Calculations on a substitutional C impurity at the O site (site 2 of 2) in MgSiO$_3$ post-perovskite (1 out of 36) with r2SCAN+D3(BJ)-ATM yield a ΔE$_{sub}$ of 8.54 eV.
With rVV10, we obtain for a substitutional Sn impurity at the Bi site (site 4 of 4) in ordered Bi$_2$S$_{0.5}$Te$_{2.5}$ (P1, #1) (1 out of 12) (remark: doubtful) a ΔE$_{sub}$ of 0.07 eV.
With N12, we obtain for a substitutional In impurity at the Zn site in cubic Zn$_3$N$_2$ (1 out of 24) (remark: doubtful) a ΔE$_{sub}$ of 1.29 eV.
With DFT (r2SCAN), we obtain for a substitutional As impurity at the Ge site in ordered Sn$_{0.125}$Ge$_{0.125}$Si$_{0.75}$ (P3m1, #156) (1 out of 4) a ΔE$_{sub}$ of 0.44 eV.
With DFT (PBEsol), we obtain for a substitutional O impurity at the N site in Zr$_4$BN$_2$ (Cmcm, #63) (1 out of 12) a ΔE$_{sub}$ of -1.59 eV.
Calculations on a substitutional Ge impurity at the Sn site in antiperovskite Ca$_3$SnO (Pm$\bar{3}$m, #221) (1 out of 8) with vdW-DF-cx yield a ΔE$_{sub}$ of 0.33 eV.
With hybrid DFT (HSE06), we obtain for a substitutional Cu impurity at the As site in Ag$_3$AsO$_4$ (P$\bar{4}$3n, #218) (1 out of 4) (remark: doubtful: it includes the strain energy of another functional's geometry) a ΔE$_{sub}$ of 7.70 eV.
With r2SCAN+D3(BJ)-ATM, we obtain for a substitutional S impurity at the O site (4-fold site) in KLaTi$_2$O$_6$ (C2/m, #12) (1 out of 18) a ΔE$_{sub}$ of 2.58 eV.
Calculations on a substitutional Zn impurity at the Ni site in Ir$_7$Ni (Fm$\bar{3}$m, #225) (1 out of 4) with DFT (PBEsol) yield a ΔE$_{sub}$ of -0.41 eV.
Calculations on a substitutional Sn impurity at the P site (3-fold site) in BaP$_3$ (C2/m, #12) (1 out of 24) with hybrid DFT (HSE06) (remark: doubtful: it includes the strain energy of another functional's geometry) yield a ΔE$_{sub}$ of 1.44 eV.
Calculations on Sn substituting for Mg (8-fold site) in Mg5Zn3 (P63/mcm) (1 in 20) with hybrid DFT (HSE06) (remark: doubtful: it includes the strain energy of another functional's geometry) yield a ΔE$_{sub}$ of 0.19 eV.
With DFT (PBEsol), we obtain for a substitutional Ni impurity at the Zn site in stannite Cu$_2$ZnSiTe$_4$ (1 out of 4) (remark: doubtful) a ΔE$_{sub}$ of 0.81 eV.
Calculations on a substitutional Cl impurity at the Se site (next to 4 Zn) in MgZn$_2$SSe$_2$ (Imm2, #44) (1 out of 10) with r2SCAN+D4 (remark: doubtful: it includes the strain energy of another functional's geometry) yield a ΔE$_{sub}$ of 1.54 eV.
Calculations on S substituting for Te (site 1 of 6) in TiMo3Se2Te6 (P3m1) (1 in 18) with hybrid DFT (HSE06) (remark: doubtful: it includes the strain energy of another functional's geometry) yield a ΔE$_{sub}$ of -0.78 eV.
Calculations on a substitutional Zn impurity at the Si site (4-fold site) in La$_2$Pt$_4$InSi$_3$ (C222, #21) (1 out of 9) with SevenNet-0 (machine-learned potential) yield a ΔE$_{sub}$ of -0.10 eV.
Calculations on a substitutional Cd impurity at the Al site in Mg$_2$AgAlTe$_4$ (I$\bar{4}$2m, #121) (1 out of 5) with PET-OMat-S (machine-learned potential) yield a ΔE$_{sub}$ of 0.43 eV.